Calculated properties

DFT-HSE06 gives Be on In's site in bixbyite In2O3 (space group Ia-3) (charge 0, spin 1/2, on the In site with 6 O at a mean 2.19 Å, about C1 symmetry, nucleus: Be with 3 O at 1.60 to 1.66 Å, part of the defect, 2.99 Å from the atom with the most spin) (remark: a lower, rearranged state exists) a principal ⁹Be hyperfine value (smallest in size) of -0.26 MHz, a principal ⁹Be hyperfine value (middle in size) of 0.77 MHz and a principal ⁹Be hyperfine value (largest in size) of 0.91 MHz.